ZrTi<sub>3</sub>Si<sub>4</sub> (space group Pm, no. 6), neutral vacant Ti site (VTi) (site 3 of 3), 32-atom supercell, referenced to the pure elements
functional: PET-OMat-S (machine-learned potential)
energy of formation: 3.2 eV

zinc-blende InP (space group F-43m), (110) surface, 10.5 Å film
functional: DFT-PBE
electron affinity: 4.1 eV
expt.: electron affinity 4.38 eV (single crystal, (110) face, photoelectric threshold minus gap)

Cu (space group Fm-3m, no. 225)
functional: DFT-PBEsol
unit cell dimension a: 3.564 Å
density: 9.321 g/cm^3
average distance from each atom to its closest neighbor: 2.520 Å
mean bond length at the Cu site for 12-fold coordination: 2.520 Å
expt.: a = 3.615 Å (polycrystal, electropolished, commercial-purity copper M1, X-ray diffraction), density 8.96 g/cm³ (cubic, 298 K)

Hf<sub>2</sub>ZrC<sub>3</sub> (space group Immm, no. 71)
functional: DFT-PBE
unit cell dimension a: 3.300 Å
b-axis lattice constant: 4.668 Å
lattice parameter c: 9.903 Å